Calculated properties

Si–Ge bond scission in aqueous Si(GeH₃)₃-GeH₃, a molecular model of SiGe, by H2O with the aid of H₃PO₄, 3 additional explicit water molecules, 1 M etchant, direct pathway without adduct formation / ωB97M-V/C-PCM//B3LYP-D4 (remark: this method missed its lab check; the change with temperature is unreliable; rough, as its top isn't a saddle; ωB97M-V's barriers for Ge and SiGe are far above those from measured etch rates) / log10 of the Eyring rate constant per bond (s⁻¹) at 80 °C and 1 M etchant -10.9 / log10 of the Eyring rate constant per bond (s⁻¹) at 160 °C and 1 M etchant -8.4
intermediate of the gas-phase ligand exchange Zr(N(CH3)2)4 + BH3 → ZrH(N(CH3)2)3 + BH2N(CH3)2, on the singlet surface, new bonds made with the old ones still present / PBE0-D3(BJ)//ωB97X-D3(BJ) (remark: not checked against measurements) / H − H(separated reactants) at 298 K -221.6 kJ/mol
a-In-Zn-O (cation ratio In:Zn = 5:1), O atom (bonded to 4 In; 2.90 Å from the defect) at interstitial H (charge -1; as H on metal; nearest metals In at 1.9 Å, In at 1.9 Å, In at 3.1 Å, In at 3.3 Å and Zn at 3.4 Å) / LAK on r²SCAN geometries (remark: such values missed their lab check; a learned potential made the glass; usually not the lowest form at this charge) / ¹⁷O quadrupolar coupling constant C_Q 1.90 MHz
gas-phase ligand exchange Ni(Me-amd)2 + SiH2Cl2 → Ni(Me-amd)Cl + SiH2ClN(C(CH3)(NCH3))(CH3), Me-amd: N,N'-dimethylacetamidinate / r²SCAN-D4//ωB97X-D3(BJ) (remark: not checked against measurements) / TS enthalpy at 298 K vs. separated reactants (triplet path, step 2 of 2) 1.0 kJ/mol
glassy Si₄O₅N₂, reaction Si-N + H2 → Si-H + H-N of one molecule with one Si-N bond, attack at Si bearing 1 O and 3 N, one 1.71 Å bond chosen as representative, leaving N attached to 3 Si with its other bonds 113° and 119° from it / r²SCAN+rVV10 (remark: a learned potential made the glass; the attacked bond doesn't fully break) / zero-point energy correction to the transition-state energy relative to the free gas and the empty glass 0.13 eV / ZPE-corrected minus uncorrected reaction energy (both measured from the free gas and the empty glass) 0.29 eV
ferroelectric TaLiO₃ (R3c), substitutional Ba impurity at the Li site / DD-RSH-CAM (remark: this method missed its lab check on levels) / spectral width of the emission at T = 300 K (h⁺ capture, initial q = 0) 0.65 eV
oxygen interstitial near the heterointerface of an amorphous HfO₂ film on amorphous InGaZnO₄, 5.5 Å from interface 2 in a-HfO₂, coordinated by 2 Hf and 1 O in the +2 charge state and by 3 Hf in the -2 charge state / HISS (remark: one site in one model; the defect moves or rebonds away from this site; the same calculation in HSE06 missed its lab check) / (+2/0) charge transition level above the VBM of amorphous InGaZnO₄ 1.81 eV
GaP, substitutional I impurity at the P site / HSE06 hybrid DFT (remark: a charge may not be stable) / spectral width of the emission at T = 300 K (h⁺ capture, initial q = +1) 0.35 eV
Sn on Ga's site with added H near the interface of amorphous Al2O3 on β-Ga2O3(-201), distance into β-Ga₂O₃ from interface 1: 7.0 Å / HISS (remark: one site in one model; its depth differs with its charge; not checked against measurements) / passivation reaction energy (negative if exothermic) exchanging atoms with H2 molecules (Fermi level at mid-gap of β-Ga2O3) -0.53 eV
wurtzite-structure ZnO with 2.08% cation-site occupancy by silicon and 2.08% charge-compensating metal-site vacancies, 0 GPa, one Zn₄₆SiO₄₈ quasirandom supercell, spatially uniform +P to −P switching through P6_3/mmc / r²SCAN+rVV10 (remark: this method missed its lab check; real films switch at far lower fields) / intrinsic coercive field from the maximum slope of the switching path, forward 17.3 MV/cm / backward intrinsic coercive field (maximum-slope estimate from the switching path) 17.3 MV/cm
CH₂CHC(a) → CHCHC(a) + H(a) on the Pt(111) facet / rev-vdW-DF2 / TS C···H distance (bond cleavage) 1.54 Å / ν‡ (magnitude of the imaginary frequency, fixed slab) 826 cm-1 / net Bader charge on the adsorbate in the activated complex -0.14 e / ΔE_ZPE‡ for the forward reaction -0.14 eV
a shorted capacitor of polar (Pca21) ZrO2 (001) between Mo(110) electrodes, 8 cation planes thick, bcc Mo strained to fit the film, abrupt single-domain model, polarization counted from cubic fluorite, with 1/2 N added for each outermost cation at its top interface, polarized away from the top interface / LDA on r²SCAN+rVV10 geometries (remark: not checked against measurements; includes any change in the interface's reconstruction) / excess-N formation energy E_f relative to the stoichiometric interface (μ_N from N₂ at 0 K, uncorrected) -2.35 eV per N added
rearranged form of bare β-Ga2O3(010), then modified (O replaced by 2 Cl: 0.7 per nm²), recoil ejection of GaCl from the surface, GaCl (bridging ligands included) given a 10.31 eV kick normal to and out of the surface, 3 Ga-O and 1 Cl-Ga bonds to the surface, Ga lying 0.93 Å below the top atom, 1.37 nm² lateral cell, 0 K, one MD run / r²SCAN molecular dynamics / off-normal angle of the GaClO trajectory as it gets clear of the surface 55 degrees / surface-parallel component of the GaClO translational energy at escape 1.25 eV / rovibrational kinetic energy of GaClO as it clears the surface 0.42 eV / kinetic energy E_k of the slab as the GaClO comes free of the surface 1.38 eV / maximum atomic displacement in the slab as the GaClO clears the surface 0.63 Å
amorphous In-Ga oxide (In:Ga = 1:2), O atom (neighbours Ga at 1.87 Å (which has 4 O), Ga at 1.88 Å (4 O), Ga at 1.97 Å (4 O)), defect-free, quenched sample 8 / LAK ΔSCF on r²SCAN geometries (remark: not checked against measurements; a learned potential made the glass) / O 1s chemical shift in binding energy, referenced to the average of all O sites in the defect-free film 1.01 eV
bare Ni(111), ordered monolayer of the alkyne C10H18 (R-C≡CH → RCC* + ½ H2, R = octyl), 3.85 molecules per nm², 1 per cell / r²SCAN+rVV10 on rev-vdW-DF2 geometries (remark: not checked against measurements; uncertain by about 0.2 μB) / Δμ_spin of the ferromagnetic slab (coated − uncoated) -1.1 μB per molecule
RuSi (Pm3̄m), substitutional Be impurity at the Ru site / RPBE on r²SCAN geometries (remark: not checked against measurements) / solution energy of Be relative to bulk Be and bulk Ru 2.69 eV
fourth transition state in the aqueous cleavage of the Si-N bond of Si(NHSiH₃)(NH₂)₂-NHSiH₃ (a cluster model of silicon nitride) by water (helped by NH₃), 3 further explicit waters, etchant at 1 mol/L, associative path; at this point: Si-N breaks / B3LYP-D4/C-PCM / Si–N distance to the leaving group 2.367 Å / magnitude of the imaginary wavenumber 119 cm-1
pristine p(2×2)-reconstructed Ge(100) with buckled dimers, surface Ge atom (bonded to 3 Ge, and to C of the adsorbate; 0.7 Å below the adsorbate-free surface's top heavy atom) beside reacted W(CO)6 (split into C5O5W (on Ge) and CO (on Ge)), at a coverage of 0.78/nm² / r²SCAN ΔSCF on r²SCAN+rVV10 geometries (remark: its lab check passed, but had no case like this; a 3p hole stands in for the 3d one; other products may be lower) / BE(Ge 3d5/2) relative to E_vac of the surface prior to adsorption (single-line experimental calibration) 34.41 eV / Ge 3d5/2 BE shift from the substrate signal 0.61 eV / Ge 3d5/2 CLS in the initial-state approximation, relative to the substrate peak 0.41 eV / Ge 3d5/2 final-state shift vs. the substrate line 0.20 eV
MgZnO2 (Pmc21), Ba on Mg's site, an ordered alloy / HSE06 hybrid DFT / E_ZPL (electron capture, initial charge +1) 3.67 eV / lattice reorganization energy λ (e⁻ capture, initial q = +1) 0.82 eV / mean phonon energy of the q → q − 1 electron-capture transition with q = +1 50 meV / HR factor S, lower limit (e⁻ capture, charge state +1) 16.5 / classical electron capture barrier for charge state +1 2.45 eV / emission maximum assuming radiative electron capture by a center of charge +1 2.84 eV
bare Mo(110), ordered monolayer of the phosphonic acid C18H39O3P (R-PO(OH)2 → RPO3H* + ½ H2, R = octadecyl) / BEEF-vdW on rev-vdW-DF2 geometries (remark: not checked against measurements; a small difference, which magnifies errors) / differential reaction energy per molecule from 3.58 to 4.09 molecules/nm² (negative = favorable) -3.5 eV
P-doped amorphous SiO2 (PSG) with eight Si atoms for every P atom (simulation cell Si₃₂P₄O₇₄), reaction Si-O + H2S → Si-SH + H-O of one molecule with one Si-O bond, a single typical 1.62 Å bond between the attacked Si (bound to 4 O) and the leaving O (bound to 2 Si, bond angle 148°) / r²SCAN on r²SCAN+rVV10 geometries (remark: barely checked against measurements; the glass is a bond-switching model; probably about 0.2 eV too low, to judge by coupled cluster on molecules) / barrier height ΔE‡ relative to the infinitely separated molecule and glass 2.60 eV / energy barrier relative to the most stable pre-reaction complex at the bond 1.48 eV
borophosphosilicate glass with three B and two P to 14 Si (modelled as Si28B6P4O75), reaction P=O + H2 → P(H)-OH of one molecule with one P=O bond, at one 1.46 Å bond picked for a low transition state, with the attacked P bonded to O at 1.46, O at 1.56, O at 1.57 and O at 1.58 Å, and the double bond's O to 1 P / PBE0-D3(BJ) on r²SCAN+rVV10 geometries (remark: barely checked against measurements; the glass is a bond-switching model; other bonds change too; probably about 0.2 eV too low, to judge by coupled cluster on molecules; the highest of 2 saddles) / barrier height ΔE‡ relative to the infinitely separated molecule and glass 1.41 eV / energy barrier relative to the most stable pre-reaction complex at the bond 1.23 eV
HfN (Fm3̄m), V_N–He complex / r2SCAN meta-GGA (remark: not checked against measurements) / common logarithm of the vacancy content per matrix atom that puts half of the He in He–vacancy complexes at 100 °C -11.3 / common logarithm of the vacancy content per matrix atom that puts half of the He in He–vacancy complexes at 400 °C -6.8 / common logarithm of the vacancy content per matrix atom that puts half of the He in He–vacancy complexes at 800 °C -4.7
anatase cell of 12 TiO₂ units with 4 Mg and 8 Sb occupying Ti positions, lowest-energy configuration found, zero stress, space group Cm, ideal anatase axes with a ≤ b / DFT-LDA (remark: not checked against measurements; includes local shifts around the defects) / ionic dipole moment per unit volume from formal charges 2.4 μC/cm2
W₂C (P3̄1m), diffusion of interstitial Ga / r2SCAN meta-GGA (remark: not checked against measurements) / barrier to migration parallel to the (001) plane 1.27 eV / migration energy for three-dimensional diffusion 2.36 eV / formation energy of the highest transition state for Ga migration, referenced to bulk Ga 5.99 eV
H₃PO₄-assisted hydrolysis of the Si–O bond in the silicon oxynitride cluster model SiF₃-OSi(NH₂)₃ in aqueous solution, associative attack at 1 molar etchant, with 3 more water molecules included explicitly / r²SCAN-D4/SMD//B3LYP-D4 (remark: this method missed its lab check; another of the molecules may react from a side branch more easily) / ΔG‡ at 25 °C (maximum rise in G from the reactants or any prior on- or off-path minimum) 35.3 kJ/mol / log10 of the Eyring rate constant per bond (s⁻¹) at 25 °C and 1 M etchant 6.6
Ta(110) with 3.3×10¹⁴ F/cm² on its terrace, etch step *TaF2 + *F → TaF3(g) (the Ta is an adatom, and takes F from the terrace), cell area 1.23 nm² / r²SCAN+rVV10 (remark: not checked against measurements) / reaction energy with the adsorbed products as the final state 1.00 eV / reaction energy to the adsorbed product in its lowest form found 0.79 eV
a regular Si-O bond near the interface of HfO2 on Si(001), 0.1 Å into the Si from interface 2, the lower (001) face of Si against HfO2, total charge 0, reaction: Si-O + H2 → Si-H + H-O / RPBE (remark: one path at one site in one model; the products have a lower arrangement; not checked against measurements) / activation energy of the reverse reaction 0.56 eV / energy difference between final and initial states, E_f − E_i 1.70 eV
α-quartz SiO₂, complex formed by a substitutional Mg impurity at the Si site and a substitutional Mg impurity at the Si site, charge -1, spin 1/2, about C1 symmetry, nucleus: Si with 4 O at 1.56 to 1.64 Å, 3.88 Å from the atom with the most spin / DD-PBE0 on HSE06 geometries (remark: the isotropic part lacks core polarization) / ²⁹Si isotropic hyperfine coupling constant -1.78 MHz / ²⁹Si dipolar hyperfine coupling T (A∥ = a_iso + 2T) -0.49 MHz
clean Co(0001), reaction GeH4 → GeH3* + H* (dissociative adsorption), surface supercell of 0.84 nm² / r²SCAN+rVV10 (remark: not checked against measurements) / reaction energy with the separated reactants as the zero of energy, to the product -1.96 eV
Al₂Cu (I4/mcm), Rh randomly substituted for Cu, 2.9 defects per 100 lattice sites, i.e. 9% of the Cu sublattice / GGA-PBEsol / root-mean-square displacement of atoms from their ideal lattice positions 0.04 Å / ε_max, largest principal strain against the volume-matched perfect crystal, in any cell, ±2 pp 0.7 %
Fe-segregated Cu(111)/Ru(0001) coincidence interface, one solute atom per 0.72 nm², with Ru strained -2.7% and -2.7% to fit a 13:12 surface-cell match at 16.1° rotation / RPBE (remark: the same calculation in r2SCAN missed its lab check; an idealized interface, with no sites tried inside the Ru; the conductor would break within itself first) / ΔW_sep per solute atom (Rice-Wang), solute on the Cu fracture surface, negative for embrittlement 0.36 eV